Simulation summary

compound, space group, system, method, remark, result
Sr2YScCu4Zn4, C2/m, at the lattice parameters of Sr2YScAu4Zn4, HSE, -, calculated band gap 0.00 eV
YPt4Ag, F-43m, at the lattice parameters of CaPt4Ag, PBEsol+U, -, N(E) within ~0.2 eV of EF 0.687 states/eV per atom
COTe, R3m, -, rVV10, -, volume per atom 26.2 Å³/atom
CrB-type manganese monoboride, -, "(010) biaxial strain, ε = -0.8%", DFT-LDA, "doubtful: the pseudopotential, basis or grid may have caused an error", highest spin magnetic moment among all atomic sites 1.843 μB